Calculated properties

Q: What does LAK on r²SCAN geometries give for an In atom (bonded to 6 O; 2.85 Å from the defect) at interstitial H (charge +1; as a hydroxyl; nearest metals In at 2.6 Å, In at 2.6 Å, In at 2.8 Å, Ga at 3.3 Å and In at 3.3 Å) in amorphous InGaZnO₄ (a-InGaZnO₄) (remark: such values missed their lab check, which had only other elements; a learned potential made the glass)?
A: The ¹¹⁵In NMR quadrupolar coupling parameter C_Q is 218 MHz.